RPBE gives S diffusion along the (11-24)[1-100] symmetric tilt grain boundary in hcp Ru (remark: the same calculation in r2SCAN missed its lab check; may depend on the cell's width) an activation energy difference relative to bulk diffusion, along the easiest direction of -0.93 eV and an activation energy in the easiest direction minus the bulk value, plus the segregation energy of -3.14 eV.